First-principles data

## a-InGaZnO (In:Ga:Zn = 4:1:1), O atom (bonded to 3 In; 3.47 Å from the defect) at interstitial H (charge +1; as a hydroxyl; nearest metals In at 2.4 Å, In at 2.8 Å, In at 2.8 Å, In at 2.9 Å and Ga at 3.0 Å)
LAK on r2SCAN geometries results
remark: such values missed their lab check; a learned potential made the glass
¹⁷O quadrupole coupling C_Q (eQV_zz/h): 3.36 MHz

## the gas-phase ligand exchange MoOCl3 + AlI3 → MoOCl2I + AlClI2
ωB97M-V//ωB97X-D3(BJ) results
remark: not checked against measurements
enthalpy of reaction at 298 K: -19.8 kJ/mol
Gibbs free energy of reaction at 100 °C and 1 bar: -22.6 kJ/mol
Gibbs free energy of reaction at 200 °C and 1 bar: -23.6 kJ/mol
Gibbs free energy of reaction at 300 °C and 1 bar: -24.7 kJ/mol
Gibbs free energy of reaction at 400 °C and 1 bar: -25.7 kJ/mol

## wurtzite ZnO (P63mc), vacancy of O, net spin 0 μB at charge +2 and 1 μB at charge +1
r2SCAN results
remark: one charge is never the lowest (negative U); this method missed its lab check
charge-state transition level (+2/+1) referenced to the VBM: 0.97 eV
charge-state transition level (+2/+1) under the CBM: 0.29 eV

## Si–N bond cleavage in Si(NH2)3-NHSi(CH3)3 (a cluster model of SiCN) by F⁻ in aqueous solution, 3 extra explicit H2O, [etchant] = 1 M, associative pathway
ωB97M-V/SMD//B3LYP-D4 results
remark: this method missed its lab check; ωB97M-V's Si-N barriers are far below those from measured etch rates
gas-phase electronic energy term in the Gibbs free energy barrier ΔG‡ at 25 °C: 63.8 kJ/mol
continuum solvation contribution to the Gibbs energy of activation at 25 °C: -57.6 kJ/mol
zero-point energy contribution to the Gibbs free energy of activation at 25 °C: 13.3 kJ/mol
thermal enthalpy contribution to ΔG‡ at 25 °C: -5.7 kJ/mol
entropy correction (-TΔS) to the Gibbs activation energy at 25 °C: 66.9 kJ/mol

## perovskite CaTiO3 with 1 Mg for Ti and 1 O vacancy in 8 formula units, lowest arrangement found, stress-free, space group P1, pseudocubic axes a ≤ b ≤ c
LDA results
remark: not checked against measurements; the cell is polar, so this may be a frozen ferroelectric's response; includes local shifts around the defects
point-charge polarization with formal ionic charges: 5.4 μC/cm2

## aqueous cleavage of the B-N bond of B(OH)2-NHB(NH2)2 (a cluster model of boron nitride) by HF2⁻, 3 extra explicit H2O, [etchant] = 1 M, associative pathway
LC-ωPBE-D3(BJ)/SMD//B3LYP-D4 results
remark: this method missed its lab check
ΔG‡ at 25 °C (maximum rise in G from the reactants or any prior minimum): 63.5 kJ/mol
decadic logarithm of the Eyring–Polanyi rate per bond in s⁻¹ at 25 °C with etchant at 1 mol dm⁻³: 1.7

## gas-phase dissociative ionization e⁻ + Mo(NtBu)(NH2) → Mo(NH2)⁺ + NtBu + 2 e⁻
ωB97M-V//ωB97X-D3(BJ) results
remark: not checked against measurements
0 K thermochemical limit for the reaction: 11.30 eV

## the gas-phase reaction CH3Cl → CH2Cl + H
a collision-limit estimate on ωB97M-V//PBE0-D3(BJ) results
remark: not checked against measurements
log10(k∞,max/s⁻¹) at 200 °C: -28.4
log10(k∞,max/s⁻¹) at 300 °C: -20.4
log10(k∞,max/s⁻¹) at 400 °C: -14.7

## reaction C2H2* → 2 CH* on Si-terminated tetragonal MoSi2(112) precovered with 7.3 Si per nm², surface cell area 1.24 nm²
RPBE//rev-vdW-DF2 results
remark: the surface itself rearranges; the layer rearranges into a lower form than its reference; the barrier may be too high, as the path starts above the reactants' lowest state; counts from the reactant's rearranged layer; the top may be too high, as its layer is in a higher form than the reactant's; the search may have missed a lower arrangement of the layer
activation barrier relative to the adsorbed reactant: 2.03 eV

## a-InGaZnO (In:Ga:Zn = 1:4:1), O atom (bonded to 1 Ga and 2 Zn; 2.63 Å from the defect) at an O vacancy holding one H (charge -1; as H on metal; the missing O was bonded to 1 In and 2 Ga; nearest metals Ga at 1.5 Å, In at 1.6 Å, Ga at 2.3 Å, Ga at 3.3 Å and Zn at 3.6 Å)
r2SCAN results
remark: not checked against measurements; a learned potential made the glass; metals trap two of the electrons, and in HSE06 such forms are almost never as stable as charge +1; without the cell's charged background, about 0.2 eV higher per unit of positive charge; with the core hole its sign may differ
O 1s binding energy shift in the initial-state approximation, relative to the O mean in the pristine film: -0.20 eV
O 1s binding energy shift without final-state effects, relative to the same atom in the absence of the defect: -0.06 eV

## Ru(tmm)(CO) adsorbed on Ru(10-15), tmm: trimethylenemethane
RPBE//rev-vdW-DF2 results
remark: the same calculation in rev-vdW-DF2 missed its lab check
formation energy taking Ru(s), CH4(g), H2O(g) and H2(g) as the reference states: 4.82 eV

## amorphous Si3N4 with 4.3×10¹⁴ cm⁻² NH2 and 4.3×10¹⁴ cm⁻² NH, reaction N-H* + Ru(EtCp)2 → N-Ru(EtCp)* + EtCpH (Ru(EtCp)2 = bis(ethylcyclopentadienyl)ruthenium) at a full inhibitor layer of butanoic acid (bound by nPrCOOH + NH2* → C4H7O2* + NH3; 4.3 per nm²), less one molecule per cell,, 1.16 nm² supercell
r2SCAN+rVV10 results
remark: not checked against measurements; its edge-sharing tetrahedra may be unusually reactive; one patch of a glass that a learned potential made; the separated products may be too high; the slab has a lower form
reaction energy from the separated reactants to the separated products: 2.37 eV

## H/Si(111) at a coverage of one H on every top-layer Si atom, etch step (*Si)3SiBr + Br2(g) → (*Si)2SiBr2 + *SiBr (Br2 breaking the Si-Si back bond), 1.15 nm² surface cell
RPBE//r2SCAN+rVV10 results
remark: not checked against measurements; a ligand bridges two atoms, which the equation doesn't show; other bonds change too
product energy minus the sum of the isolated reactant energies: 1.94 eV

## S + Ni system (two neutral atoms in free space), lowest electronic state found, relative to the separated-atom limit
scalar-relativistic MP2 results
remark: not checked against measurements
pair interaction energy at an interatomic distance of 0.5 Å: 857.6 eV
pair interaction energy at an interatomic distance of 0.7 Å: 272.3 eV
pair interaction energy at an interatomic distance of 0.8 Å: 151.5 eV
pair interaction energy at an interatomic distance of 0.9 Å: 87.45 eV
pair interaction energy at an interatomic distance of 1 Å: 52.13 eV
pair interaction energy at an interatomic distance of 1.1 Å: 31.09 eV

## Br⁻ + CN dissociation channel of isolated BrCN⁻, parent molecule: cyanogen bromide
ωB97M-V//ωB97X-D3(BJ) results
remark: not checked against measurements
ΔE of dissociation at 0 K: 2.09 eV

## 4-formula-unit SrTiO3 perovskite supercell with 1 Na substituted for Sr and 1 F for O, most stable configuration found, fully relaxed, monoclinic Cm, pseudocubic a ≤ b ≤ c
PBEsol on r2SCAN+rVV10 geometries results
remark: not checked against measurements
average strontium Born charge along a: 2.42 e
mean Born effective charge Z*bb of Sr: 2.59 e
Born effective charge along c averaged over all Sr ions: 2.56 e
average sodium Born charge along a: 1.15 e
mean Born effective charge Z*bb of Na: 1.13 e
Born effective charge along c averaged over all Na ions: 1.12 e

## adsorbed CH3NHCCH on Al/Co-terminated CoAl(110)
rev-vdW-DF2 results
remark: this method missed its lab check on binding energies
harmonic Gibbs free energy of adsorption at 10 Pa and 200 °C: -1.93 eV
harmonic Gibbs free energy of adsorption at 10 Pa and 300 °C: -1.65 eV
harmonic Gibbs free energy of adsorption at 10 Pa and 400 °C: -1.37 eV

## isolated Pd adatom on one pseudomorphic Pd layer grown on W(110)
transition-state theory on r2SCAN+rVV10 results
remark: not checked against measurements; the added element's arrangement is assumed
hopping rate per path in the easiest direction at 25 °C: 5.1e+06 s⁻¹
hopping rate per path in the easiest direction at 100 °C: 6.5e+07 s⁻¹
hopping rate per path in the easiest direction at 250 °C: 1.2e+09 s⁻¹
hopping rate per path in the easiest direction at 400 °C: 5.9e+09 s⁻¹

## adsorbate-free Mo(110), Cl atom (bonded to Si, and to Mo of the surface; one of 3 alike) of intact adsorbed SiCl4, coverage = 0.89/nm2
r2SCAN on r2SCAN+rVV10 geometries results
remark: at best metastable, as a reacted form is lower
ground-state Bader charge of Cl: -0.76 e
Cl Bader charge (core-hole state, incl. hole charge): -0.19 e
adsorbate Bader electron gain in the core-hole state (overstates charge transfer): 0.66

## bond-breaking step that turns adsorbed HN(CH3)2 into adsorbed N(CH3)2 plus hydrogen adatom on Co/Si-terminated CoSi(100)
optB88-vdW//rev-vdW-DF2 results
remark: the same calculation in rev-vdW-DF2 missed its lab check
activation barrier relative to the adsorbed reactant: 1.16 eV
ETS relative to the gas-phase reactant: -0.35 eV

## dizirconium silicide (Zr2Si) (I4/mcm, no. 140), r2SCAN-optimized geometry
LAK + Boltzmann transport with a constant mean free path results
remark: the same calculation in r2SCAN missed its lab check; so anisotropic that a polycrystal's value can lie far from the mean
single-band carrier concentration at 295 K from the absolute value of the mean RH: 2.06 ×10²² cm⁻³
Hall mobility μH at 295 K per nanometer of mean free path: 1.52 cm²/Vs

## a-InGaZnO (In:Ga:Zn = 2:1:2), O atom (neighbours Ga at 1.86 Å (which has 5 O), Zn at 1.96 Å (4 O), In at 2.02 Å (5 O); 2.5 Å from the defect) at interstitial H (charge -1; as H on metal; nearest metals Zn at 1.7 Å, Zn at 1.7 Å, In at 2.7 Å, In at 3.2 Å and Zn at 3.4 Å)
HSE06 on r2SCAN geometries results
remark: such values missed their lab check; a learned potential made the glass; usually not the lowest form at this charge
¹⁷O quadrupole coupling C_Q (eQV_zz/h): 3.74 MHz
electric-field-gradient (EFG) asymmetry η: 0.20

## amorphous TiO2 with 4.1 OH per nm², reaction Hf(NMe2)4 → Hf(NMe2)3* + NMe2* (Hf(NMe2)4 = tetrakis(dimethylamido)hafnium), 1.46 nm² cell
r2SCAN+rVV10 results
remark: one patch of a glass that a learned potential made
Bader charge on the reacting Ti atom in the transition state: 2.28 e
Bader charge on the reacting O atom in the transition state: -1.31 e
Bader charge on the reacting Hf atom in the transition state: 2.43 e
Bader charge on the reacting N atom in the transition state: -1.19 e

## (-111) surface of hydroxylated monoclinic HfO2, 2.3 bridging and 2.3 terminal OH/nm², etch step *Hf + *OH + HF(g) + H2O(g) → *Hf-F + H2O(g) + H2O(g) (HF turning OH into H2O, with H2O as the proton's relay), 1.31 nm² surface cell
r2SCAN+rVV10 results
remark: not checked against measurements; a better way to the gas may need less
E_des,total (both gaseous products): 2.56 eV